According to ωB97M-V//ωB97X-D3(BJ), gaseous GeHMeCl (name: chlorohydrido(methyl)germanium) has a positive-ion energy change on relaxing from the neutral's geometry of -1.05 eV and an energy of the optimised anion relative to the vertically formed anion of -0.80 eV.

According to ωB97M-V//ωB97X-D3(BJ), gaseous BCl2(OSiH3) (name: dichloro(siloxy)borane) has a positive-ion energy change on relaxing from the neutral's geometry of -0.80 eV.

At the ωB97M-V//ωB97X-D3(BJ) level, gaseous AlHBr2 (name: dibromohydridoaluminium) shows a positive-ion energy change on relaxing from the neutral's geometry of -0.65 eV.

At the ωB97M-V//ωB97X-D3(BJ) level, gaseous GaMe3 (name: trimethylgallium (TMGa)) shows a positive-ion energy change on relaxing from the neutral's geometry of -1.00 eV.

According to ωB97M-V//ωB97X-D3(BJ), gaseous TaCl4(OPh) (name: tetrachloro(phenoxo)tantalum) has a positive-ion energy change on relaxing from the neutral's geometry of -0.60 eV and an energy of the optimised anion relative to the vertically formed anion of -0.70 eV.

At the ωB97M-V//ωB97X-D3(BJ) level, gaseous ZnCl2(py) (name: dichloro(pyridine)zinc) shows a positive-ion energy change on relaxing from the neutral's geometry of -0.88 eV and an energy of the optimised anion relative to the vertically formed anion of -0.39 eV.

According to ωB97M-V//ωB97X-D3(BJ), gaseous B(SiCl3)Cl2 (name: dichloro(trichlorosilyl)borane) has a positive-ion energy change on relaxing from the neutral's geometry of -0.77 eV and an energy of the optimised anion relative to the vertically formed anion of -0.51 eV.

According to ωB97M-V//ωB97X-D3(BJ), gaseous Pt(cod) (name: (1,5-cyclooctadiene)platinum) has a positive-ion energy change on relaxing from the neutral's geometry of -1.75 eV and an energy of the optimised anion relative to the vertically formed anion of -0.01 eV.

At the ωB97M-V//ωB97X-D3(BJ) level, gaseous Se(NH2)2 (name: diamidoselenium) shows a positive-ion energy change on relaxing from the neutral's geometry of -0.82 eV.

According to ωB97M-V//ωB97X-D3(BJ), gaseous InCl3(OMe2) (name: trichloro(dimethyl ether)indium) has a positive-ion energy change on relaxing from the neutral's geometry of -1.07 eV and an energy of the optimised anion relative to the vertically formed anion of -1.37 eV.

According to ωB97M-V//ωB97X-D3(BJ), gaseous Si(vinyl)3 (name: trivinylsilicon) has a positive-ion energy change on relaxing from the neutral's geometry of -0.69 eV and an energy of the optimised anion relative to the vertically formed anion of -0.49 eV.

According to ωB97M-V//ωB97X-D3(BJ), gaseous P(CF3) (name: (trifluoromethyl)phosphorus) has an energy change of the cation on relaxation from the neutral geometry (with rearrangement) of -2.49 eV and an energy of the optimised anion relative to the vertically formed anion of -0.15 eV.

At the ωB97M-V//ωB97X-D3(BJ) level, gaseous TiMe2 (name: dimethyltitanium) shows a positive-ion energy change on relaxing from the neutral's geometry of -0.18 eV.

At the ωB97M-V//ωB97X-D3(BJ) level, gaseous Ni(CO)(N2) (name: carbonyl(dinitrogen)nickel) shows a positive-ion energy change on relaxing from the neutral's geometry of -0.28 eV and an energy of the optimised anion relative to the vertically formed anion of -0.18 eV.

According to ωB97M-V//ωB97X-D3(BJ), gaseous YOBr (name: bromooxoyttrium) has a positive-ion energy change on relaxing from the neutral's geometry of -0.44 eV and an energy of the optimised anion relative to the vertically formed anion of -0.10 eV.

According to ωB97M-V//ωB97X-D3(BJ), gaseous InFCl (name: chlorofluoroindium) has a positive-ion energy change on relaxing from the neutral's geometry of -1.08 eV and an energy of the optimised anion relative to the vertically formed anion of -0.52 eV.

At the ωB97M-V//ωB97X-D3(BJ) level, gaseous B(SMe)3 (name: tris(methanethiolato)borane) shows a positive-ion energy change on relaxing from the neutral's geometry of -0.07 eV.

At the ωB97M-V//ωB97X-D3(BJ) level, gaseous TiCp(OH)2 (name: (cyclopentadienyl)dihydroxotitanium) shows a positive-ion energy change on relaxing from the neutral's geometry of -0.19 eV.

According to ωB97M-V//ωB97X-D3(BJ), gaseous MoH(CO) (name: carbonylhydridomolybdenum) has a positive-ion energy change on relaxing from the neutral's geometry of -0.88 eV.

According to ωB97M-V//ωB97X-D3(BJ), gaseous AlH2(PH3) (name: dihydrido(phosphine)aluminium) has a positive-ion energy change on relaxing from the neutral's geometry of -0.77 eV and an energy of the optimised anion relative to the vertically formed anion of -0.36 eV.

According to ωB97M-V//ωB97X-D3(BJ), gaseous SnEtCl2 (name: dichloro(ethyl)tin) has a positive-ion energy change on relaxing from the neutral's geometry of -0.93 eV and an energy of the optimised anion relative to the vertically formed anion of -0.62 eV.

At the ωB97M-V//ωB97X-D3(BJ) level, gaseous SiH(NHtBu)2 (name: bis(tert-butylamido)hydridosilicon) shows a positive-ion energy change on relaxing from the neutral's geometry of -1.51 eV and an energy of the optimised anion relative to the vertically formed anion of -0.77 eV.

According to ωB97M-V//ωB97X-D3(BJ), gaseous WMe (name: methyltungsten) has a positive-ion energy change on relaxing from the neutral's geometry of -0.14 eV and an energy of the optimised anion relative to the vertically formed anion of 0.00 eV.

According to ωB97M-V//ωB97X-D3(BJ), gaseous CuBr2 (name: copper dibromide) (remark: a ground state's spin is unsure) has a positive-ion energy change on relaxing from the neutral's geometry of 0.00 eV.